Simulation summary

crystal, case, method, remark, result
"Si nitride Si-N bond cleavage by OH⁻ (Si(NH2)3-NH2 cluster, aqueous phase)", "4 further explicit waters, etchant at 1 mol/L, associative path", ωB97M-V/SMD//B3LYP-D4, this method missed its lab check, "Gibbs energy of the reactant complex relative to the separated reactants (25 °C) 25.3 kJ/mol; Gibbs energy of the first transition state relative to the separated reactants (Si-O forms, 25 °C) 60.9 kJ/mol; Gibbs energy of the first intermediate relative to the separated reactants (adduct, 25 °C) 39.1 kJ/mol; Gibbs energy of the second intermediate relative to the separated reactants (adduct, 25 °C) 12.0 kJ/mol; Gibbs energy of the third transition state relative to the separated reactants (Si-N breaks, 25 °C) 15.0 kJ/mol; Gibbs energy of the product complex relative to the separated reactants (25 °C) -46.9 kJ/mol"
Ge-Ge bond oxidation by ClO⁻ in water (Ge cluster model Ge(OH)3-GeH3), "3 further explicit waters, etchant at 1 mol/L, one-step oxidation", PBE0-D3(BJ)/SMD//B3LYP-D4, this method missed its lab check, "Gibbs energy of the reactant complex relative to the separated reactants (25 °C) 22.5 kJ/mol; Gibbs energy of the transition state relative to the separated reactants (2 Ge-O bonds form, Ge-Ge breaks and O-Cl breaks, 25 °C) 67.6 kJ/mol; Gibbs energy of the product complex relative to the separated reactants (25 °C) -323.6 kJ/mol"
Si–O scission in SiF3–OAl(OH)3⁻ by H3PO4 in aqueous solution (cluster model for Al-bearing silicate), "3 further explicit waters, etchant at 1 mol/L, associative path", PBE0-D3(BJ)/SMD//B3LYP-D4, "this method missed its lab check; includes the metal's uptake of water; the metal may hold too few waters; forms with a further bridge, which can be much lower, were left out", "Gibbs energy of the reactant complex relative to the separated reactants (25 °C) -18.6 kJ/mol; Gibbs energy of the first transition state relative to the separated reactants (Si-O forms, 25 °C) 13.7 kJ/mol; Gibbs energy of the first intermediate relative to the separated reactants (adduct, 25 °C) 4.9 kJ/mol; Gibbs energy of the second intermediate relative to the separated reactants (adduct, 25 °C) 13.8 kJ/mol; Gibbs energy of the third transition state relative to the separated reactants (Si-O forms, 25 °C) 18.4 kJ/mol; Gibbs energy of the third intermediate relative to the separated reactants (adduct, 25 °C) -5.0 kJ/mol"
aqueous cleavage of the Si-O bond of Si(C(CH3)3)(CH3)2-OSiH3 (a cluster model of a silylated oxide or low-k film) by OH⁻, "3 further explicit waters, etchant at 1 mol/L, associative path", LC-ωPBE-D3(BJ)/SMD//B3LYP-D4, this method missed its lab check, "Gibbs energy of the reactant complex relative to the separated reactants (25 °C) 35.3 kJ/mol; Gibbs energy of the first transition state relative to the separated reactants (Si-O forms, 25 °C) 97.9 kJ/mol; Gibbs energy of the intermediate relative to the separated reactants (adduct, 25 °C) 90.4 kJ/mol; Gibbs energy of the second transition state relative to the separated reactants (Si-O breaks, 25 °C) 100.5 kJ/mol; Gibbs energy of the product complex relative to the separated reactants (25 °C) 10.7 kJ/mol"